DFT results

According to r2SCAN, a (100)-oriented surface of NbNi2Al5 in I4/mmm (film thickness 5.9 Å) has a work function of 4.48 eV.